Task: estimate the GGA-PBEsol result for Cd_Ga in Sc2InGaO6 (R3, no. 146) (1-in-4 replacement).
Answer: unit cell dimension a 5.327 Å, lattice parameter c 14.27 Å, doped-site bond distance d_avg, averaged over the 6 nearest neighbours 2.242 Å and volume change per atom 2.268 %

Task: estimate the GGA-PBE result for wurtzite BeSe (P63mc).
Answer: unit cell dimension a 3.656 Å, lattice parameter c 6.027 Å, density ρ 4.189 g/cm^3, mean distance to the closest neighbouring atom 2.243 Å and shortest interatomic distance 2.243 Å
In the lab, BeSe (sphalerite, F-43m) shows a density of 4.315 g/cm³.

Task: estimate the GGA-PBE result for Na_Ba in BaTi2As2O (P4/mmm, no. 123) (1-in-4 replacement).
Answer: unit cell dimension a 4.054 Å, lattice parameter c 7.305 Å, doped-site bond distance d_avg, averaged over the 22 nearest neighbours 3.828 Å and volume change per atom -1.375 %

Q: What does GGA-PBEsol give for Ge_Si (site 3 of 6) in Ti2ZrNbSi8 (Cm, no. 8) (1-in-32 replacement)?
A: The unit cell dimension a is 7.121 Å, the b-axis length is 7.198 Å, the lattice parameter c is 7.120 Å, the doped-site bond distance d_avg, averaged over the 6 nearest neighbours is 2.554 Å and the volume change per atom is 0.381 %.

Task: estimate the PBE+D3(BJ) result for Sb2SeTe2 (R3m).
Answer: unit cell dimension a 4.193 Å and lattice parameter c 29.09 Å

Q: What does PBE+D3(BJ) give for phosphorus(III) iodide (PI3) (R-3, no. 148)?
A: The unit cell dimension a is 7.000 Å and the lattice parameter c is 20.43 Å.

Q: What does GGA-PBE give for Al substituting for Ge (next to 3 Ir and 6 Pd) in IrPdGe (P31m) (1 in 9)?
A: The unit cell dimension a is 6.487 Å, the lattice parameter c is 3.810 Å, the doped-site bond distance d_avg, averaged over the 9 nearest neighbours is 2.598 Å and the volume change per atom is -0.170 %.

Task: estimate the GGA-PBE result for rock-salt sodium bromide (Fm-3m, no. 225).
Answer: unit cell dimension a 6.022 Å, density ρ 3.129 g/cm^3, mean distance to the closest neighbouring atom 3.011 Å and shortest interatomic distance 3.011 Å
As measured, it has a = 5.94 Å (NaCl structure, x-ray diffraction) and a density of 3.203 g/cm³ (rock salt, 298 K, X-ray density).